Computed values

formula	symmetry	case	method	remark	result
TiZnGa(11-20) surface	P-6m2	t$_{film}$ = 8.4 Å	r2SCAN+SOC	-	surface energy 1.55 J m-2
Sr3CaZr4N8	C2/m	-	r2SCAN	-	average bond length from Ca to its 6 closest atoms 2.569 Å; average bond length from Sr to its 6 closest atoms 2.489 Å
delafossite PdCoO2	R-3m	-	HSE06	-	density of states within about 0.4 eV of the Fermi energy 0.079 states/eV per atom
cubic pyrochlore Ca$_{2}$Ta$_{2}$O$_{7}$	-	Pd atom occupying a Ca lattice site (PdCa), 1 in every 8 substituted	HISS	-	calculated maximum gap around the Fermi energy 3.268 eV; calculated energy gap between occupied and unoccupied states 3.268 eV
Pt$_{4}$ZnAl$_{3}$(100) surface	I4/mmm	t$_{film}$ = 8.0 Å	HSE06	-	work function φ 4.72 eV
SrTl$_{2}$SnCl$_{6}$	R3	Pb atom occupying a Tl lattice site (PbTl) (site 2 of 2), 1 in every 8 substituted	PBEsol	-	length of lattice vector a 7.781 Å; c 17.96 Å; average nearest-neighbor distance at the 6-coordinate dopant site 2.997 Å; atomic volume change ΔΩ/Ω$_{0}$ -2.595 %
ordered Hf$_{0.5}$Zr$_{0.5}$SSe	Pm	free-standing 2D crystal, layer number N = 1	optB88-vdW	doubtful	ionisation energy 6.18 eV
BaLaAgS$_{3}$(010) surface	P2$_{1}$/m	t$_{film}$ = 4.2 Å	HSE06	-	mean nearest-neighbor separation 2.616 Å; height difference between the highest and lowest nuclei in the film 3.538 Å; shortest interatomic contact 2.387 Å
Zn$_{3}$In(001) surface	Cmcm	t$_{film}$ = 8.4 Å	HSE12	-	calculated energy gap 0.00 eV
IrCo4Pt	P-3m1	(11-20) surface, 7.8 Å film	PBEsol	-	surface energy 2.65 J m-2
CaPdBN	P4/nmm	Sr substituting for Ca, 1 in 16	SOGGA	doubtful: it includes the strain energy of another functional's geometry	ΔE$_{sub}$ 0.32 eV
Pb$_{4}$SnSSe$_{4}$	C2/m	-	optB88-vdW	-	calculated minimum vertical band gap 0.312 eV
Ba$_{2}$Nb$_{5}$O$_{9}$	P4/mmm	Au atom occupying a Nb lattice site (AuNb) (5-fold site), 1 in every 10 substituted	PET-OMat-S (machine-learned potential)	-	ΔE$_{sub}$ 3.87 eV
Ti$_{3}$Se(010) surface	Cmcm	t$_{film}$ = 4.7 Å	r2SCAN+D3(BJ)-ATM	-	surface energy 2.26 J m-2
Ti3Ta2NbRu6	P4mm	neutral Ti vacancy (site 1 of 3), 24-atom cell, from the pure elements	r2SCAN+rVV10	doubtful: it includes the strain energy of another functional's geometry	formation enthalpy 2.29 eV
Al8As7Sb	Pmm2	Hg substituting for Al (site 6 of 6), 1 in 16	HSE06	-	calculated maximum gap around the Fermi energy 1.269 eV; calculated energy gap between occupied and unoccupied states 0.000 eV